First-principles data

| formula | symmetry | system | theory | result |
|---|---|---|---|---|
| NaFe2O3 | P2, no. 3 | - | r2SCAN+U | density 4.78 g/cm³; energy above competing phases 33 meV/atom |
| Rb3K5Be8O12 | Pm, no. 6 | - | r2SCAN+rVV10 | volume 14.7 Å³ per atom |
| LaSeI | R-3m, no. 166 | - | HSEsol | calculated least direct gap 3.49 eV; density 5.06 g/cm³; energy above competing phases 25 meV/atom |
| K2CuSb | Cmcm, no. 63 | - | HSEsol | volume 31.8 Å³ per atom |
| IOF3 | Cm | - | r²SCAN | density 4.15 g/cm³; energy above competing phases 30 meV/atom; cohesive energy 2.60 eV/atom |
| YbIrAs | P-62m, no. 189 | spin polarisation off | r²SCAN | shear modulus 74.5 GPa; Young's modulus 190 GPa |
| sinoite (disilicon dinitride oxide) | - | - | DD-r2SCANH | calculated band gap 8.13 eV |
| ZrPdP | P-62m, no. 189 | - | r²SCAN | density 7.89 g/cm³; energy above competing phases 50 meV/atom; cohesive energy 5.53 eV/atom; states at Fermi level 0.68 per eV per atom |